Computed values

La3InC (Pm-3m) was studied in r²SCAN, where its calculated band gap equals 0.00 eV.
Within PBE, NbVP (Pnma) is found to have a calculated band gap of 0.00 eV.